DFT results

Zn2Al3InSi2N8 (space group C2) was studied in SG4, where its energy relative to the composition-weighted average of ZnAl2SiN4 and ZnIn2SiN4 in their I-42m forms equals 13.96 meV atom⁻¹.